We ran DFT-r2SCAN on a CaGa₄O₇(111) slab (C2/c) (outermost layer O, subsurface Ca, Ga and O) and found that its filled surface states above valence top is 0.46 eV and its tensile surface stress averaged over directions is 1.0 N/m.
We ran DFT-r2SCAN on an AgInMg₂S₄(101) slab (I4̄2m) (outermost layer half a plane of Ag, subsurface S) and found that its filled surface states above valence top is 0.35 eV and its tensile surface stress averaged over directions is -0.2 N/m.
We ran DFT-r2SCAN on an O₄SZn(111) slab (Cmcm) (outermost layer half a plane of Zn, subsurface O) and found that its filled surface states above valence top is 0.50 eV and its tensile surface stress averaged over directions is -0.4 N/m.
When a FeSSb(010) slab (P2₁/c) (outermost layer SbS, subsurface Fe) is calculated with DFT-r2SCAN, the filled surface states above valence top is 0.29 eV, the empty surface states below conduction bottom is 0.35 eV and the tensile surface stress averaged over directions is 0.6 N/m.
When a C₄CoN₆(100) slab (Pnnm) (outermost layer N (out of 3 N), subsurface half a plane of C, 2 N (out of 3 N) and Co) is calculated with DFT-r2SCAN, the filled surface states above valence top is 0.21 eV and the tensile surface stress averaged over directions is 0.2 N/m.
When a La₃O₆Y(101̄1) slab (R3̄) (outermost layer half a plane of Y, subsurface O) is calculated with DFT-r2SCAN, the filled surface states above valence top is 0.91 eV, the empty surface states below conduction bottom is 2.00 eV and the tensile surface stress averaged over directions is -0.1 N/m.
When an AsLiO₃(110) slab (C2/c) (outermost layer O, subsurface Li) is calculated with DFT-r2SCAN, the filled surface states above valence top is 0.41 eV and the tensile surface stress averaged over directions is 0.3 N/m.
We ran r²SCAN+rVV10 on a K₃SbSe₃(110) slab (P2₁3) (outermost layer Se, subsurface K) and found that its filled surface states above valence top is 0.44 eV and its tensile surface stress averaged over directions is -0.1 N/m.
We ran DFT-r2SCAN on a B₂Li₂Na₂O₅(100) slab (Cmcm) (outermost layer B2Li2Na2O5, subsurface B2Li2Na2O5) and found that its filled surface states above valence top is 0.98 eV, its empty surface states below conduction bottom is 0.76 eV and its tensile surface stress averaged over directions is 0.2 N/m.
When the (010) surface of GdB3O6 (C2/c) (ending in 2 B over 2 O) is calculated with DFT-r2SCAN, the filled surface states above valence top is 0.11 eV and the tensile surface stress averaged over directions is 0.7 N/m.
We ran DFT-r2SCAN on a CLa₂N₂O₂(011̄1) slab (P3̄m1) (outermost layer O, subsurface N) and found that its filled surface states above valence top is 0.35 eV and its tensile surface stress averaged over directions is 0.8 N/m.
We ran DFT-r2SCAN on the (101) surface of PrZnSbO (P4/nmm) (ending in Sb over ZnO) (remark: 4f levels left out) and found that its filled surface states above valence top is 0.32 eV and its tensile surface stress averaged over directions is 0.6 N/m.
We ran r²SCAN+rVV10 on a CaSe₆Sr₅(010) slab (C2/m) (outermost layer Sr₂Se₂, subsurface SrCaSe₂) and found that its filled surface states above valence top is 0.47 eV and its tensile surface stress averaged over directions is 0.5 N/m.
We ran DFT-r2SCAN on a Gd₃NbO₇(1̄12) slab (P1̄) (outermost layer O, subsurface O and O) and found that its filled surface states above valence top is 0.18 eV and its tensile surface stress averaged over directions is 2.6 N/m.
We ran r²SCAN+U on the (101) surface of CaNiP2O7 (P-1) (ending in 2 O over Ni) and found that its filled surface states above valence top is 0.49 eV, its empty surface states below conduction bottom is 0.47 eV and its tensile surface stress averaged over directions is 1.4 N/m.
When a X1-Gd₂O₅Si(101̄) slab (outermost layer O, subsurface 2 O) is calculated with DFT-r2SCAN, the filled surface states above valence top is 0.36 eV, the empty surface states below conduction bottom is 0.27 eV and the tensile surface stress averaged over directions is 1.8 N/m.
When a Mg₃O₈Ta₂(110) slab (C2/c) (outermost layer 2 O, subsurface Mg) is calculated with DFT-r2SCAN, the filled surface states above valence top is 0.31 eV and the tensile surface stress averaged over directions is 1.0 N/m.
We ran DFT-r2SCAN on the (011) surface of CaBiVO5 (Pbca) (ending in O over O, CaV, O, O and BiO2) and found that its filled surface states above valence top is 0.75 eV, its empty surface states below conduction bottom is 0.28 eV and its tensile surface stress averaged over directions is -0.1 N/m.
We ran DFT-r2SCAN on a BaCF(111) slab (C2/m) (outermost layer F, subsurface Ba) and found that its filled surface states above valence top is 0.30 eV and its tensile surface stress averaged over directions is 0.7 N/m.
When a Ca₂O₇V₂(110) slab (P1̄) (outermost layer 2 O, subsurface Ca) is calculated with DFT-r2SCAN, the filled surface states above valence top is 0.52 eV and the tensile surface stress averaged over directions is 0.3 N/m.
When an alpha-O₇Sr₂V₂(010) slab (P1̄) (outermost layer O, subsurface 2 O) is calculated with DFT-r2SCAN, the filled surface states above valence top is 0.40 eV and the tensile surface stress averaged over directions is 0.5 N/m.
We ran DFT-r2SCAN on a R-Nb₂O₅(100) slab (outermost layer O, subsurface NbO) and found that its filled surface states above valence top is 1.13 eV and its tensile surface stress averaged over directions is 4.1 N/m.
We ran DFT-r2SCAN on the (110) surface of forsterite (Mg2SiO4) (Pnma) (ending in 2 O over SiO) and found that its filled surface states above valence top is 2.14 eV, its empty surface states below conduction bottom is 1.50 eV and its tensile surface stress averaged over directions is -0.5 N/m.
We ran DFT-r2SCAN on the (103) surface of berthierite (FeSb2S4) (Pnma) (ending in S over Fe2SbS) and found that its filled surface states above valence top is 0.22 eV, its empty surface states below conduction bottom is 0.25 eV and its tensile surface stress averaged over directions is 0.1 N/m.
When an O₈P₂SrTi(311) slab (C2/c) (outermost layer half a plane of O, subsurface half a plane of O and O) is calculated with DFT-r2SCAN, the filled surface states above valence top is 0.70 eV and the tensile surface stress averaged over directions is 1.0 N/m.
We ran r²SCAN+U on the (110) surface of NaVSi2O6 (C2/c) (ending in O over VO) and found that its filled surface states above valence top is 0.45 eV and its tensile surface stress averaged over directions is 1.2 N/m.
When an Ag₂F₂O₆Se₂Zr(021) slab (Cmce) (outermost layer half a plane of Ag₂Se₄, subsurface O) is calculated with DFT-r2SCAN, the filled surface states above valence top is 0.65 eV, the empty surface states below conduction bottom is 1.47 eV and the tensile surface stress averaged over directions is 0.5 N/m.
We ran DFT-r2SCAN on a Ca₃Fe₃N₅(100) slab (P1̄) (outermost layer N, subsurface Ca) and found that its filled surface states above valence top is 0.17 eV and its tensile surface stress averaged over directions is 1.7 N/m.
We ran DFT-r2SCAN on a CaClHO(112̄0) slab (P6₃mc) (outermost layer CaClHO, subsurface CaClHO) and found that its filled surface states above valence top is 0.35 eV, its empty surface states below conduction bottom is 0.35 eV and its tensile surface stress averaged over directions is 0.2 N/m.
We ran DFT-r2SCAN on an Al₁₀B₁₂Ba₈O₄₁(101) slab (P1̄) (outermost layer 2 Al (out of Al₂O₃B₃), subsurface 2 O (out of O₃B), 2 O, OB (out of O₃B), O₃B₃ (out of Al₂O₃B₃) and O) and found that its filled surface states above valence top is 0.50 eV and its tensile surface stress averaged over directions is 0.2 N/m.
When the (100) surface of Al2(B3O7)(OH) (Pnma) (ending in H (out of O3H) over O, 2 Al, 2 O, 3 O (out of O3H) and 2 O) is calculated with DFT-r2SCAN, the filled surface states above valence top is 0.43 eV and the tensile surface stress averaged over directions is -0.5 N/m.
When an Al₂La₄O₉(011) slab (P2₁/c) (outermost layer O, subsurface O and 2 Al) is calculated with DFT-r2SCAN, the filled surface states above valence top is 0.79 eV, the empty surface states below conduction bottom is 0.69 eV and the tensile surface stress averaged over directions is 0.8 N/m.